Computed values

r2SCAN+U run on K2CoPdF6 (P4/m) finished: volume per atom = 14.4 Å³ per atom
r²SCAN run on V2Mo (Fmmm) finished: volume per atom = 14.0 Å³ per atom